First-principles data

- hydrogen interstitial in melt-quenched amorphous InGaZnO4 (270 K/ps): HSE06 + transition-state theory with r²SCAN prefactors (remark: a learned potential made the glass; the activation energy is too high, to judge by measurements) standard deviation across samples of the Arrhenius activation energy of defect diffusion, charge state +1, 100 to 400 °C 0.24 eV
- a-In-Hf-O (In:Hf = 5:1) containing an H_i defect: HISS + transition-state theory with r²SCAN prefactors (remark: a learned potential made the glass; the activation energy is too high, to judge by measurements on In-Ga-Zn oxides) standard deviation across samples of the Arrhenius activation energy of defect diffusion, charge state +1, 100 to 400 °C 0.20 eV
- vacant O site in amorphous In–Ga–Zn oxide (In:Ga:Zn = 5:1:3): DD-PBE0 + transition-state theory with r²SCAN prefactors (remark: a learned potential made the glass; not checked against measurements) standard deviation across samples of the Arrhenius activation energy of defect diffusion, charge state +2, 100 to 400 °C 0.19 eV